With PBE, we obtain for orthorhombic TbDy2O3Cl3 (No. 67) (remark: 4f levels left out) a theoretical band gap of 5.15 eV.
With PBE, we obtain for hexagonal FeCoSn (No. 194) a density of 8.97 g/cm³, an energy above competing phases of 184 meV/atom, a cohesive energy of 4.24 eV/atom and a states at Fermi level of 1.12 per eV per atom.
With HSE06, we obtain for Al3AsO6 (P-3) a theoretical least direct gap of 6.01 eV.
Calculations on monoclinic Na2ZrTe3 (No. 12) with PBE yield a density of 4.71 g/cm³, an energy above competing phases of -18 meV/atom and a cohesive energy of 3.54 eV/atom.
With r2SCAN+rVV10, we obtain for trigonal K2RuF6 (No. 164) a net magnetic moment of 0.00 μB per atom.
Calculations on hexagonal Zr2N2Te (No. 194) with r2SCAN+rVV10 yield a volume of 16.6 Å³ per atom.
Calculations on O3-NaCrO2 (R-3m) with r²SCAN yield a net magnetic moment of 0.00 μB per atom.
With r²SCAN, we obtain for cubic Li2ThPb (No. 225) a bulk modulus of 53 GPa.
With r2SCAN+rVV10, we obtain for trigonal AcCoBr (No. 164) a density of 7.03 g/cm³, an energy above competing phases of 83 meV/atom, a cohesive energy of 4.44 eV/atom and a states at Fermi level of 0.38 per eV per atom.
With r2SCANh, we obtain for tetragonal Ca2AlNbO6 (No. 87) a theoretical band gap of 4.73 eV.
Calculations on ZrFe2P2 (Pnma) (no spin) with r²SCAN yield a formation energy of -0.82 eV per atom.
With PBEsol, we obtain for trigonal CrBe4Al (No. 156) (remark: the magnetic order is undecided) a largest atomic moment of 1.82 μB, a magnetisation of 0.17 T and a size of the spin polarisation at Fermi level of 49 %.
With r²SCAN, we obtain for monoclinic Th4Mn6Ge4C3 (No. 12) a formation energy of -0.54 eV per atom.
Calculations on ZnBeS2 (I-42d) with PBE yield a volume of 17.1 Å³ per atom.
Calculations on HfRhPb (F-43m) with r²SCAN yield a volume of 21.7 Å³ per atom.
Calculations on hexagonal MnPdGa (No. 194) with r²SCAN yield a net magnetic moment of 1.35 μB per atom.
With r²SCAN, we obtain for Na2PbCdO4 (C2/m) a volume of 13.1 Å³ per atom.
Calculations on rhombohedral cesium hexabromoniobate(V) (No. 166) with HSEsol yield a theoretical band gap of 2.19 eV.
Calculations on tetragonal Mn6Fe3Ga (No. 109) with r²SCAN yield a cohesive energy of 3.61 eV/atom and a states at Fermi level of 0.701 per eV per atom.
Calculations on CuPt-ordered InAlP2 (R3m) with r2SCAN+rVV10 yield a density of 3.70 g/cm³, an energy above competing phases of 29 meV/atom and a cohesive energy of 3.88 eV/atom.
With r²SCAN, we obtain for hexagonal BaAuAs (No. 194) a density of 8.22 g/cm³, a cohesive energy of 3.86 eV/atom and a states at Fermi level of 0.04 per eV per atom.
With r2SCAN+rVV10, we obtain for monoclinic Ga(OCN)3 (No. 8) a formation energy of -0.57 eV per atom.
Calculations on tetragonal PuSbTe (No. 129) with r2SCAN+rVV10 yield a net magnetic moment of 0.00 μB per atom.
Calculations on BeP2O4F4 (I4122) with an optimally tuned hybrid yield a theoretical band gap of 11.79 eV.